Task: estimate the r2SCAN result for a neutral Pb vacancy in IrPbKH$_{6}$ [P3m1] (72-atom supercell).
Answer: avg. 1NN radial relaxation around the defect (+ outward, − inward) -0.141 Å and largest atomic shift in the host crystal 0.701 Å